DFT results

WV2SiC4 [P3m1, trigonal] by HSE (remark: without LO-TO splitting) -> maximum zone-center phonon frequency (no LO-TO splitting) 796 cm-1